Calculated properties

the gas-phase dissociation Hf(vinyl)(NMe2)3⁺ → Hf(NMe2)3 + C2H3⁺ was studied in ωB97M-V//ωB97X-D3(BJ) (remark: not checked against measurements), where its dissociation energy (T = 0 K) equals 5.26 eV.

Within ωB97M-V//ωB97X-D3(BJ), the gas-phase dissociation Nb(SiMe3)Cl4⁻ → NbCl4 + SiMe3⁻ (remark: not checked against measurements) is found to have a dissociation energy (T = 0 K) of 3.47 eV.

Within ωB97M-V//ωB97X-D3(BJ), the gas-phase dissociation Mg(EtCp)F⁺ → MgF + EtCp⁺ (remark: not checked against measurements; a ground state's spin is unsure) is found to have a dissociation energy (T = 0 K) of 3.07 eV.

the gas-phase dissociation Sc(NH2)(OEt)2⁺ → Sc(OEt)2⁺ + NH2 was studied in ωB97M-V//ωB97X-D3(BJ) (remark: not checked against measurements), where its dissociation energy (T = 0 K) equals 1.63 eV.

the gas-phase dissociation SbMe2(OiPr)⁻ → SbMe2⁻ + OiPr was studied in ωB97M-V//ωB97X-D3(BJ) (remark: not checked against measurements; the ion is at best metastable), where its dissociation energy (T = 0 K) equals 1.94 eV.

the gas-phase dissociation Hf(NMe2)3(O2CH)⁺ → Hf(NMe2)2(O2CH)⁺ + NMe2 was studied in ωB97M-V//ωB97X-D3(BJ) (remark: not checked against measurements), where its dissociation energy (T = 0 K) equals 2.30 eV.

the gas-phase dissociation W(CO)5(NCMe)⁻ (in loosely held pieces) → W(CO)4(NCMe)⁻ + CO (NCMe: acetonitrile) was studied in ωB97M-V//ωB97X-D3(BJ) (remark: not checked against measurements; the ion may have a lower form), where its dissociation energy (T = 0 K) equals 1.22 eV.

Within ωB97M-V//ωB97X-D3(BJ), the gas-phase dissociation CrO2(OiPr)2⁺ → CrO2(OiPr) + OiPr⁺ (rearranged) (remark: not checked against measurements; the double hybrid and the other functionals disagree; the ion is at best metastable) is found to have a dissociation energy (T = 0 K) of -1.07 eV.

Within ωB97M-V//ωB97X-D3(BJ), the gas-phase dissociation CrO2(OiPr)2⁻ → CrO2(OiPr) + OiPr⁻ (remark: not checked against measurements; the double hybrid and the other functionals disagree) is found to have a dissociation energy (T = 0 K) of 4.02 eV.

the gas-phase dissociation B(NH2)(NHtBu)2⁺ → B(NH2)(NHtBu) + NHtBu⁺ (rearranged) was studied in ωB97M-V//ωB97X-D3(BJ) (remark: not checked against measurements), where its dissociation energy (T = 0 K) equals 2.22 eV.

the gas-phase dissociation PdCl2(tmeda)⁻ → PdCl(tmeda)⁻ (rearranged) + Cl (tmeda: tetramethylethylenediamine) was studied in ωB97M-V//ωB97X-D3(BJ) (remark: not checked against measurements), where its dissociation energy (T = 0 K) equals 3.83 eV.

the gas-phase dissociation Y(NMe2)2(OH)⁺ → Y(NMe2)(OH) + NMe2⁺ (rearranged) was studied in ωB97M-V//ωB97X-D3(BJ) (remark: not checked against measurements), where its dissociation energy (T = 0 K) equals 2.38 eV.

Within ωB97M-V//ωB97X-D3(BJ), the gas-phase dissociation NbF4(NHtBu)⁻ → NbF3(NHtBu) + F⁻ (remark: not checked against measurements) is found to have a dissociation energy (T = 0 K) of 3.61 eV.

the gas-phase dissociation MoCl2(NCMe)2⁻ (rearranged) → MoCl(NCMe)2 + Cl⁻ (NCMe: acetonitrile) was studied in ωB97M-V//ωB97X-D3(BJ) (remark: not checked against measurements; the ion may have a lower form), where its dissociation energy (T = 0 K) equals 1.31 eV.

the gas-phase dissociation Mg(EtCp)(NH2)⁺ → Mg(NH2) + EtCp⁺ was studied in ωB97M-V//ωB97X-D3(BJ) (remark: not checked against measurements; a ground state's spin is unsure), where its dissociation energy (T = 0 K) equals 3.46 eV.

the gas-phase dissociation Sc(NHMe)3⁻ → Sc(NHMe)2⁻ + NHMe was studied in ωB97M-V//ωB97X-D3(BJ) (remark: not checked against measurements; the ion is at best metastable), where its dissociation energy (T = 0 K) equals 3.36 eV.